Computed values

SiTe (silicon monotelluride) in R3m by DFT-HSE06 => calculated band gap 0.12 eV [expt.: SiTe (amorphous): optical gap = 1.24 eV (mobility edge to mobility edge transition, pump-probe reflectivity)]